Calculated properties

AuPd$_{3}$ in I4/mmm / r²SCAN with spin–orbit coupling / μ$_{orb}$ of Au (spins ∥ c): 0.018 μB / m$_{L}$(Au) with spins along the a direction: 0.021 μB
Cs2NaCmBr6 in Fm-3m / r²SCAN+rVV10 shifted to the HSE06 gap / lowest photon energy with direct absorption coefficient α$_{dir}$ ≥ 10 μm⁻¹: 6.33 eV / coefficient of direct absorption for 589 nm light: 0.00 per μm / η$_{max}$ of an ideal 0.5 μm thick solar cell (direct transitions only): 0.0 %
As$_{4}$Si$_{2}$Sn in P$\bar{4}$2m / DFT-r2SCAN / magnitude of the As quadrupole coupling constant: 70.1 MHz / frequency of the uppermost As NQR line: 35.0 MHz
Al$_{2}$Pd$_{5}$Y$_{2}$Zr in P4/mbm / DFT-r2SCAN / 4d orbital population per Y atom (occupied states): 1.9 / band center ε_4d − E$_{F}$ of occupied Y states: -2.59 eV / 4d orbital population per Zr atom (occupied states): 2.8 / band center ε_4d − E$_{F}$ of occupied Zr states: -2.46 eV / 4d orbital population per Pd atom (occupied states): 9.3 / band center ε_4d − E$_{F}$ of occupied Pd states: -3.62 eV
F$_{7}$Na$_{2}$RhZn in Imma / r²SCAN shifted to the HSE06 gap / lowest photon energy with direct absorption coefficient α$_{dir}$ ≥ 1 μm⁻¹: 4.76 eV / calculated blueshift of the absorption onset from the bandgap: 0.36 eV / lowest photon energy with direct absorption coefficient α$_{dir}$ ≥ 10 μm⁻¹: 5.97 eV / coefficient of direct absorption for 589 nm light: 0.00 per μm / η$_{max}$ of an ideal 0.5 μm thick solar cell (direct transitions only): 0.0 %
AuInNd in P$\bar{6}$2m / DFT-r2SCAN / product of resistivity and electron mean free path along the least favourable axis: 50.0 ×10⁻¹⁶ Ω m²
B$_{2}$Mo$_{2}$Ru in Pnnm / DFT-r2SCAN / product of resistivity and electron mean free path along the least favourable axis: 20.9 ×10⁻¹⁶ Ω m²
SrCd$_{2}$Br$_{6}$·8H$_{2}$O in P2$_{1}$2$_{1}$2 / r²SCAN+rVV10 shifted to the HSE06 gap / n$_{a}$(589 nm): 1.81 / refractive index along the b axis at 589 nm: 1.81 / refractive index along the c axis at 589 nm: 1.80
Au$_{3}$GeIn in P2$_{1}$/m / DFT-r2SCAN / ratio of absorption cross-section to particle volume for a small sphere suspended in water at wavelengths of 400 to 700 nm: 14 μm²/μm³ / ratio of absorption cross-section to particle volume for a small sphere suspended in water at wavelengths of 700 to 1350 nm: 3.3 μm²/μm³
PY$_{2}$ in Pnma / DFT-r2SCAN / formation energy from the elements: -1.16 eV atom⁻¹
CaPdGa6 in P4/mmm / DFT-r2SCAN / stiffness coefficient c$_{11}$: 111 GPa / stiffness coefficient c$_{12}$: 39.6 GPa / stiffness coefficient c$_{13}$: 64.8 GPa / stiffness coefficient c$_{33}$: 120 GPa / stiffness coefficient c$_{44}$: 25.4 GPa / stiffness coefficient c$_{66}$: 20.0 GPa
yttrium francisite (ClCu$_{3}$O$_{8}$Se$_{2}$Y) / DFT-r2SCAN / saturation magnetic polarisation J$_{s}$: 0.17 T